Calculated properties

detailed balance with unit sticking on r²SCAN+rVV10//rev-vdW-DF2 gives SiI$_4$ on the Mo/Si-terminated (110) surface of tetragonal MoSi$_2$ (remark: the same calculation in rev-vdW-DF2 missed its lab check on binding energies) a base-10 logarithm of the desorption rate constant in s⁻¹ at 200 °C of -15.0, a base-10 logarithm of the desorption rate constant in s⁻¹ at 300 °C of -9.5 and a base-10 logarithm of the desorption rate constant in s⁻¹ at 400 °C of -5.6.

detailed balance with unit sticking on optB88-vdW//rev-vdW-DF2 gives the C$_6$H$_6$ adsorbate on Ru(10-15) (remark: the same calculation in rev-vdW-DF2 missed its lab check on binding energies) a base-10 logarithm of the desorption rate constant in s⁻¹ at 200 °C of -8.6, a base-10 logarithm of the desorption rate constant in s⁻¹ at 300 °C of -4.2 and a base-10 logarithm of the desorption rate constant in s⁻¹ at 400 °C of -1.2.

detailed balance with unit sticking on optB88-vdW//rev-vdW-DF2 gives SiH$_3$I adsorbed on NiSi(111) exposing both Ni and Si atoms (remark: the same calculation in rev-vdW-DF2 missed its lab check on binding energies) a base-10 logarithm of the desorption rate constant in s⁻¹ at 200 °C of 9.9, a base-10 logarithm of the desorption rate constant in s⁻¹ at 300 °C of 10.8 and a base-10 logarithm of the desorption rate constant in s⁻¹ at 400 °C of 11.4.

detailed balance with unit sticking on optB88-vdW//rev-vdW-DF2 predicts that the SiH$_3$Cl adsorbate on Mo(111) (remark: the same calculation in rev-vdW-DF2 missed its lab check on binding energies; some starts fell apart, so it may be short-lived) has a base-10 logarithm of the desorption rate constant in s⁻¹ at 200 °C of -3.7, a base-10 logarithm of the desorption rate constant in s⁻¹ at 300 °C of -0.2 and a base-10 logarithm of the desorption rate constant in s⁻¹ at 400 °C of 2.1.